Calculated properties

Task: estimate the GGA-PBEsol result for a S substitutional on P (S$_\text{P}$) (site 2 of 2) in B$_{5}$P$_{3}$As$_{2}$ [Imm2, orthorhombic] (1-in-9 replacement).
Answer: substitution energy 1.7 eV

Q: What does GGA-PBEsol give for a Zn substitutional on Ga (Zn$_\text{Ga}$) in intermetallic GaAl$_{2}$ [P-3m1, trigonal] (1-in-9 replacement) (remark: doubtful)?
A: The substitution energy is 0.1 eV.

Q: What does SevenNet-l3i5+D3(BJ) (machine-learned potential) give for a Bi substitutional on Te (Bi$_\text{Te}$) (site 2 of 3) in ordered MoSe$_{1.25}$Te$_{0.75}$ [P3m1, trigonal] (1-in-9 replacement)?
A: The substitution energy is 1.0 eV.

Task: estimate the SevenNet-0 (machine-learned potential) result for a S substitutional on N (S$_\text{N}$) (site 3 of 4) in ordered Sc$_{0.5}$In$_{0.5}$N [P2/m, monoclinic] (1-in-12 replacement).
Answer: substitution energy 1.2 eV

Task: estimate the AM05 result for a Si substitutional on N (Si$_\text{N}$) (next to 6 Sc) in ordered Sc$_{0.75}$Al$_{0.25}$N [Pm-3m, cubic] (1-in-16 replacement) (remark: doubtful: it includes the strain energy of another functional's geometry).
Answer: substitution energy 8.0 eV

Task: estimate the PET-OMat-S (machine-learned potential) result for a Cd substitutional on Al (Cd$_\text{Al}$) in ordered Ga$_{0.5}$Al$_{0.5}$Sb [R3m, rhombohedral] (1-in-7 replacement).
Answer: substitution energy 0.5 eV

Task: estimate the r²SCAN result for a Sn substitutional on Sb (Sn$_\text{Sb}$) in ullmannite-type PdSbS (1-in-8 replacement).
Answer: substitution energy -0.2 eV

Q: What does MACE-MPA-0 (machine-learned potential) give for a Cd substitutional on Tl (Cd$_\text{Tl}$) in sodium thallium oxide (NaTlO$_{2}$) [R-3m, rhombohedral] (1-in-7 replacement)?
A: The substitution energy is -0.1 eV.